DFT results

formula; space group; case; functional; remark; result
gas-phase dissociative electron attachment e⁻ + InMe3 → InMe2⁻ + CH3; -; -; CCSD(T)//ωB97X-D3(BJ); not checked against measurements; 0 K thermochemical limit for the reaction 1.39 eV
gas-phase dissociative ionization e⁻ + HfCl(OMe) → HfCl + OCH3⁺ (rearranged) + 2 e⁻; -; -; PBE0-D3(BJ)//ωB97X-D3(BJ); "not checked against measurements; the spin-orbit correction may lower a closed shell slightly too much"; 0 K thermochemical limit for the reaction 12.52 eV
isolated neutral Ti–Cu atom pair; -; spin-polarized (unrestricted), lowest state found; scalar-relativistic r2SCAN; -; "expectation value of the total spin-squared operator S² at r = 0.2 Å 3.76; expectation value of the total spin-squared operator S² at r = 0.25 Å 3.76; expectation value of the total spin-squared operator S² at r = 0.3 Å 3.76; expectation value of the total spin-squared operator S² at r = 0.35 Å 0.76; expectation value of the total spin-squared operator S² at r = 0.4 Å 0.76; expectation value of the total spin-squared operator S² at r = 0.45 Å 0.77"
amorphous HfO2 with 6.7 OH/nm²; -; methoxo(methyl)bis(methylcyclopentadienyl)hafnium adsorbed, supercell area of 1.19 nm²; transition-state theory on r2SCAN+rVV10; "not checked against measurements; one patch of a glass that a learned potential made"; "Arrhenius E_a for molecular desorption at 250 °C 1.46 eV; log10 of the pre-exponential factor for molecular desorption in s⁻¹ at 250 °C 19.3; log10(k_des/s⁻¹) for molecular desorption at 150 °C 1.9; log10(k_des/s⁻¹) for molecular desorption at 250 °C 5.3; log10(k_des/s⁻¹) for molecular desorption at 350 °C 7.5; log10(k_des/s⁻¹) for molecular desorption at 450 °C 9.1"
amorphous InGaZnO4 of low density (5.24 g/cm³); -; "O atom (neighbours In at 2.10 Å (which has 4 O), In at 2.11 Å (6 O), In at 2.15 Å (5 O); 3.28 Å from the defect) at an O vacancy (charge +1; the missing O was bonded to 1 In and 2 Zn; nearest metals Zn at 1.7 Å, In at 2.2 Å, Zn at 2.3 Å, Zn at 3.7 Å and In at 4.0 Å)"; HSE06 on r2SCAN geometries; "a learned potential made the glass; this form is never the stable one in HSE06"; "s contribution to the local spin moment in the PAW sphere 0.009 electrons; spin-up minus spin-down p occupancy of the atom's PAW sphere 0.089 electrons"
CuAl2; I4/mcm; free-standing 0.99 nm thick (110) film, 9 atomic layers, symmetric Al termination, as-cut d_12 = 1.35 Å to the subsurface Al layer; r²SCAN; this method missed its lab check on elements' work functions; work function Φ 4.50 eV
Mo ad-cluster of 4 atoms on Ru(0001); -; no reaction with the surface; r2SCAN+rVV10; this method missed its lab check; energy of the heaped or upright form less the flat-lying form 1.09 eV
ZnO; -; V_Zn-Ga_Zn, charge +1, spin 1, about Cs symmetry, nucleus: Zn with 4 O at 1.93 to 2.01 Å, 2.01 Å from the atom with the most spin, mean of 2 alike; HSE; -; "⁶⁷Zn quadrupolar coupling constant C_Q 17.6 MHz; η_EFG 0.08; net unpaired spin inside the atomic Voronoi polyhedron 0.007 electrons; atomic s spin population ρ_s (PAW sphere) -0.004 electrons; site-projected net spin of p character (PAW sphere) -0.006 electrons; d-orbital spin population in the atom's PAW sphere 0.018 electrons"
OH on Si(111) terminated by one H atom per surface Si atom; -; molecular adsorption, coverage 0.87 nm⁻²; r2SCAN+rVV10; a bond of the surface opens; "shortest adsorbate–surface O–Si distance 1.66 Å; maximum change in O–H bond length upon adsorption -0.012 Å"
an isolated pair of neutral Ca and Te atoms; -; lowest electronic state found; scalar-relativistic r2SCAN; -; "energy gap between the two lowest electronic configurations found at 1 Å 0.83 eV; energy gap between the two lowest electronic configurations found at 1.1 Å 0.73 eV; energy gap between the two lowest electronic configurations found at 1.2 Å 0.24 eV; energy gap between the two lowest electronic configurations found at 1.3 Å 0.79 eV; energy gap between the two lowest electronic configurations found at 1.4 Å 0.03 eV; energy gap between the two lowest electronic configurations found at 1.5 Å 0.53 eV"
aqueous conversion of [Fe(C6H4O2)(OH)(H2O)3] (distorted octahedral, sextet, ligand bound by 2 phenolic O) to [Fe(C6H5O2)(OH)2(H2O)2] (octahedral, sextet, ligand bound by 1 phenolic O and 1 phenolic OH, protonated at coordinated phenolic O); -; "balanced by liquid water; ligand, in any protonation state: catecholate"; LC-ωPBE-D3(BJ)/SMD//B3LYP-D4 with no outer waters; not checked against measurements; ΔG⦵ at 25 °C 14.6 kJ/mol
the aqueous cleavage of the Si-C bond of Si(OH)3-CH2SiH3 (a cluster model of SiC or SiCO) by water; -; no further explicit waters, etchant at 1 mol/L, direct path with no adduct; LC-ωPBE-D3(BJ)/SMD//B3LYP-D4; this method missed its lab check; "Gibbs free energy of the reactant complex relative to the separated reactants at 25 °C 9.8 kJ/mol; Gibbs energy of the transition state relative to the separated reactants (Si-O forms, Si-C breaks and H transfer, 25 °C) 205.7 kJ/mol; G(product complex) − G(separated reactants) at 25 °C -61.7 kJ/mol"
alpha-Al2O3; R-3c; C_O-C_O, charge +2, C1 symmetry, atom: one of the defect's two C, with 1 C and 3 Al as neighbours; r²SCAN; -; "ω_E (stiffest axis, all other atoms clamped) 1323 cm^-1; ν̃_E (intermediate-stiffness axis, all other atoms fixed) 671 cm^-1; ν̃_E (softest axis, all other atoms fixed) 532 cm^-1"
bare W(110); -; "reaction [C6H13S]* + HfCp(NMe2)3 → NMe2* + [C6H13S]Hf(C5H5)(NMe2)2 (HfCp(NMe2)3 = (cyclopentadienyl)tris(dimethylamido)hafnium) at a full inhibitor layer of hexanethiol (bound by HexSH → C6H13S* + ½ H2; 6.1 per nm²), less one molecule per cell,, 1.48 nm² cell, gas at 10 Pa"; transition-state theory on optB88-vdW//r2SCAN+rVV10; "not checked against measurements; from a constrained structure, not a true saddle; the reference layer relaxed to a lower form; with estimated vibrations"; log10 of the rate constant from the adsorbed state in s⁻¹ at 250 °C -65.2
a-Al2O3 on a-InGaZnO4; -; "Zn atom (bonded to 4 O at 1.90 to 2.12 Å; 3.5 Å into the amorphous InGaZnO4 from the interface) in a stack"; r2SCAN ΔSCF on HSE06 geometries; "atoms' shifts narrowly missed their lab check; one small model of the interface"; ΔE_B(Zn 2p) referenced to the average line position inside the a-InGaZnO4 layer -0.30 eV
the gas-phase dissociative ionization e⁻ + CH3CF=CH2 → CH3CFCH⁺ + H + 2 e⁻; -; parent molecule: 2-fluoropropene; B2GP-PLYP-D3(BJ)//ωB97X-D3(BJ); this method's mean absolute error is over its lab check's limit; 0 K thermochemical limit for the reaction 13.86 eV
ZrN; Fm-3m; randomly placed C atoms on N sites, 2.9 defects per 100 lattice sites, i.e. 6% of the N sublattice; GGA-PBEsol; -; g(E_F), electronic density of states per atom at the Fermi level 0.35 states/(eV atom)
Ni-terminated δ-Ni2Si(100) with Hf substituted for one Ni atom 0.7 Å below the surface; -; indexed with b < a < c; BEEF-vdW on rescaled rev-vdW-DF2 geometries; "the same calculation in rev-vdW-DF2 missed its lab check on pure metals; reference state: a whole plane shifted sideways, so it may depend on the slab's size"; segregation energy E_seg with respect to the same type of site at a depth of 3.8 Å (negative if this site is favoured) -0.31 eV
Ge vacancy near the pseudomorphic Si0.75Ge0.25/Si(001) interface; -; 3.4 Å into the Si0.75Ge0.25 from interface 1, at a site bonded to 2 Ge + 2 Si, Fermi level at the VBM of Si0.75Ge0.25, against Ge; HISS; "one site in one model; includes a wider rearrangement of the stack; not checked against measurements"; "E^f (q = 0) 4.06 eV; E^f (q = -1) 4.72 eV; E^f (q = -2) 5.67 eV"
bare tetragonal W2N(001), of the β-Mo2N type; -; "reaction SiMe3(NMe2) → C5H14NSi* + H* (by C-H scission, on the surface's metal atoms; SiMe3(NMe2) = (dimethylamino)trimethylsilane), supercell area of 1.46 nm²"; optB88-vdW//r2SCAN+rVV10; "r2SCAN+rVV10 missed its lab check on barriers; a structure isn't fully relaxed; its electronic state is in doubt; the slab has a lower form"; "barrier height measured from the adsorbed state 0.61 eV; apparent barrier (transition state vs. separated reactants) -0.89 eV"
polar orthorhombic (Pca21) HfO2 with Ta on 6.25% of the cation sites and N on 3.12% of the anion sites; -; stress-free, one quasi-random Hf30Ta2O62N2 cell, single domain, axis 1 the long one and 3 along the polarization as counted from fluorite; GGA-PBEsol; not checked against measurements; "second-order elastic constant C11 390 GPa; second-order elastic constant C22 402 GPa; second-order elastic constant C33 398 GPa; second-order elastic constant C23 134 GPa; second-order elastic constant C13 118 GPa; second-order elastic constant C12 150 GPa"
surface reaction Al(C2H5)F2_ads → AlF2_ads + C2H5_ads on RuAl(100), Al termination; -; -; rev-vdW-DF2; this method missed its lab check; "transition-state energy relative to the adsorbed reactant 1.33 eV; transition-state energy referenced to the vapor-phase reactant -1.17 eV"
BHOC(CH3)(CHC(CH3)(O))* → BH* + acac* on Rh(111); -; acac: acetylacetonate; harmonic transition-state theory on optB88-vdW//rev-vdW-DF2; the same calculation in rev-vdW-DF2 missed its lab check on barriers; "log10 of the rate constant of the forward reaction in s⁻¹ at 200 °C 0.8; log10 of the rate constant of the forward reaction in s⁻¹ at 300 °C 3.0; log10 of the rate constant of the forward reaction in s⁻¹ at 400 °C 4.6; log10 of the reverse rate coefficient in s⁻¹ per surface site at 300 °C, for unit coverages of the reacting species 7.4"
cubic TaC; -; point defect Sn_Ta; RPBE; not checked against measurements; "relaxation volume 4.7 Å3; slope of the defect formation energy versus biaxial strain in the (001) plane (tensile positive) -150 meV/%; dE_f/dε (uniaxial stress ∥ [100], tensile ε > 0) -64 meV/%"
fully oxygen-covered TiN(111), with the O adatoms extending the N sublattice and a third of them carrying H; -; "N atom (in C6H19N2Si, which has no bond to the surface; bonded to H, 2 C and Si; donating an H bond to O) of reacted SiMe2(NMe2)2 (turned into C6H19N2Si (with H from the slab, with no bond to the surface)), θ = 1.08 nm⁻²"; r2SCAN ΔSCF on r2SCAN+rVV10 geometries; "its lab check passed, but had no case like this; an idealized termination; other products may be lower; the hole is probably overscreened in this small cell; a charge-transfer final state, so the main line may lie higher"; "N 1s core-electron binding energy (CEBE) from E_F on a scale anchored to one measured line 402.10 eV; N 1s CLS relative to the substrate component 4.88 eV; core-hole screening contribution to the N 1s BE shift relative to the substrate signal 2.26 eV"
Si3N4 on Si(001); -; "Si atom (bonded to 1 O at 1.64 Å, 2 N at 1.71 to 1.76 Å and 1 Si at 2.40 Å; bonded to the added O; 0.5 Å into the amorphous Si3N4 from the interface) at an N dangling bond (backed by two Si) with O in place of the N (charge 0; 0.6 Å into the amorphous Si3N4 from the interface) in a stack"; r2SCAN ΔSCF on HSE06 geometries; "atoms' shifts narrowly missed their lab check; one small model of the interface; the frozen core made Si's shifts 12% too large in test molecules"; defect-induced shift in the Si 2p binding energy of the same atom 0.50 eV
amorphous SiO2 with 4.1 OH/nm²; -; bis(cyclopentadienyl)ruthenium adsorbed, supercell area of 1.45 nm²; transition-state theory on HSE06-D3(BJ)//r2SCAN+rVV10; "not checked against measurements; one patch of a glass that a learned potential made; the slab has a lower form"; "Arrhenius E_a for molecular desorption at 250 °C 0.94 eV; log10(k_des/s⁻¹) for molecular desorption at 150 °C 5.4; log10(k_des/s⁻¹) for molecular desorption at 250 °C 7.5; log10(k_des/s⁻¹) for molecular desorption at 350 °C 9.0; log10(k_des/s⁻¹) for molecular desorption at 450 °C 10.0"
cleavage of a bond to H in SiH3N(C(CH3)(NCH3))(CH3)* forming SiH2N(C(CH3)(NCH3))(CH3)* and H* on iridium (111); -; -; r2SCAN+rVV10//rev-vdW-DF2; "the same calculation in rev-vdW-DF2 missed its lab check; it probably has a faster way to split; no saddle, as the path falls straight to the products; a reactant or product has no intact minimum; further bonds break past the saddle"; barrier along the proposed path, relative to the gas-phase reactant -4.28 eV
isolated neutral C–Ga atom pair; -; lowest state found, referenced to the free atoms; scalar-relativistic CCSD(T); not checked against measurements; "pair interaction energy at an interatomic distance of 0.4 Å 764.2 eV; pair interaction energy at an interatomic distance of 0.45 Å 543.6 eV; pair interaction energy at an interatomic distance of 0.5 Å 389.0 eV; pair interaction energy at an interatomic distance of 0.6 Å 210.3 eV; pair interaction energy at an interatomic distance of 0.7 Å 121.8 eV; pair interaction energy at an interatomic distance of 0.8 Å 74.24 eV"
Si-N cleavage reaction in silicon nitride wet etching by aqueous OH⁻ (model cluster Si(NH2)2F-NHSiH3); -; 1 M etchant, 2 more waters treated explicitly, associative channel; LC-ωPBE-D3(BJ)/SMD//B3LYP-D4; this method missed its lab check; "Gibbs free energy of the reactant complex relative to the separated reactants at 25 °C 31.3 kJ/mol; G(TS1) − G(separated reactants) for Si–O bond formation with H transfer at 25 °C 57.3 kJ/mol; Gibbs free energy at 25 °C of adduct intermediate Int1 referenced to the infinitely separated reactants -8.7 kJ/mol; relative Gibbs energy of TS2 (hydrogen transfer, 25 °C, separated reactants as zero) 24.5 kJ/mol; relative Gibbs energy of the adduct INT2 (25 °C, separated reactants as zero) 23.9 kJ/mol; Gibbs free energy of TS3 (Si-N bond cleavage and H transfer) relative to the separated reactants at 25 °C 27.1 kJ/mol"
reaction MoH2Cp2* → MoHCp2* + H* on Mo(110) precovered with 1.1 (Cp) per nm²; -; A = 1.75 nm²; harmonic transition-state theory on optB88-vdW//rev-vdW-DF2; "the same calculation in rev-vdW-DF2 missed its lab check on clean surfaces' barriers; the barrier may be far too high, as the path may not begin at the reactant's lowest pose; only an estimate, as no saddle converged; may be too fast, as any rise to the separated fragments isn't counted"; log10 of the probability of reaction per impinging gas molecule at 300 °C, provided the layer does not block it 0.0
GaAs (F-43m) with Sn on 3.7% of the Ga sites (8.1×10²⁰ cm⁻³); -; periodic array of neutral dopants, at the undoped r2SCAN lattice, no spin-orbit coupling; LAK on r2SCAN geometries; not checked against measurements; free-electron count per dopant 1